{"formula": "Cu (copper)", "sg": "#225", "case": "O_i–O_i defect pair, supercell size: 108 sites", "xc": "r2SCAN", "remark": "not checked against measurements", "binding energy Eb in the most energetically favorable arrangement identified (positive values indicate attraction) [eV]": 0.344}